Calculated properties

Calculations on the reaction Pt(CH3)3Cp(g) + 5 chd(g) → Pt(s) + 5 C6H6(g) + CpH(g) + 3 H2(g) + 3 CH4(g) (chd: 1,3-cyclohexadiene) with rev-vdW-DF2 (remark: this method missed its lab check, putting depositions too far uphill) yield an electronic energy change of the reaction, ΔE of -4.29 eV, a thermodynamic driving force as ΔG of reaction at 200 °C, each gas at 1 bar of -8.34 eV, a thermodynamic driving force as ΔG of reaction at 300 °C, each gas at 1 bar of -9.03 eV and a thermodynamic driving force as ΔG of reaction at 400 °C, each gas at 1 bar of -9.72 eV. Calculations on Y substituted at the Cu position in non-crystalline Cu50Zr50 (site-averaged) with PBEsol on r²SCAN geometries (remark: not checked against measurements; a learned potential made the glass; some hops differ from the host atom's; only 1 site gave a value; sites were chosen for an easy hop of the host's atom) yield a solute–vacancy binding energy for an adjacent Cu vacancy (positive = attraction) of -0.13 eV. Calculations on an O atom (bonded to 1 In and 3 Zn at 2.00 to 2.09 Å) in indium zinc oxide (amorphous, 2 In per 1 Zn) (defect-free, melt-quenched sample 7) with r²SCAN with semicore states (remark: such values missed their lab check; a learned potential made the glass) yield a ¹⁷O quadrupole coupling C_Q (eQV_zz/h) of 4.17 MHz. With HSE06 on r²SCAN geometries, we obtain for an O atom (bonded to 2 In and 1 Zn; 2.95 Å from the defect) at interstitial H (charge -1; as a hydroxyl; nearest metals Zn at 2.3 Å, Zn at 2.4 Å, In at 3.0 Å, Ga at 3.0 Å and In at 3.0 Å) in InGaZnO4 (amorphous, quench rate = 270 K/ps) (remark: such values missed their lab check; a learned potential made the glass; metals trap two of the electrons, and in HSE06 such forms are almost never as stable as charge +1) a ¹⁷O quadrupole coupling C_Q (eQV_zz/h) of 4.68 MHz. With PW6B95-D3(BJ)//ωB97X-D3(BJ), we obtain for the gas-phase reaction Ru(C2H5)Cp(CO)2 + Si(NH2)4 → Ru(C2H5)(NH2)(CO)2 + Si(NH2)3(cyclo[CHCHCHCHCH]) (second reactant: a molecular model of an amino group; surface modeled: silicon nitride) (remark: not checked against measurements; another of the model's groups binds in the highest saddle, which may lie too low) a singlet TS enthalpy at 298 K with respect to the isolated reactants (step 2 of 2) of 153.0 kJ mol⁻¹. With PBEsol ΔSCF on r²SCAN+rVV10 geometries, we obtain for an N atom (in C4H12NSi; bonded to 2 C and Si, and to Zn of the surface) of the adsorbed product of the step SiH2(NEt2)2 → SiH2(NEt2)* + NEt2* on clean (10-10) surface of wurtzite ZnO (surface concentration Γ = 0.75 nm⁻²) (remark: not checked against measurements; the product may have lower forms) a N 1s ΔEB vs. gas-phase BDEAS N bonded to 2 C and Si of 1.02 eV. With LAK with a full core hole on r²SCAN geometries, we obtain for an O atom (neighbours Zn at 2.06 Å (which has 5 O), In at 2.14 Å (5 O), In at 2.17 Å (6 O), In at 2.30 Å (6 O)) in amorphous indium gallium zinc oxide with an atomic ratio of In:Ga:Zn = 2:3:1 (quenched structure 8, no defects, broadening of 1 eV, energy axis shifted so the ZnO peak matches experiment) (remark: not checked against measurements; a learned potential made the glass) an O K-edge σ_abs at peak 1 of 3 of 1.27 Mb, a σ_abs at O K-edge peak 2 of 3 of 0.65 Mb and a peak absorption cross section σ_peak at the oxygen K edge (3rd peak out of 3) of 0.37 Mb. With DFT-HSE06, we obtain for the Mg–Mg complex (Mg_B–Mg_B) in c-BN (charge 0, spin 1, about C2v symmetry, nucleus: N with 2 B at 1.46 to 1.47 Å and 2 Mg at 1.86 Å, with the most spin) (remark: probably depends on the cell's size; the sign means little, as η is near 1) an e²Qq/h (¹⁴N) of -3.25 MHz and a ηQ of 0.90.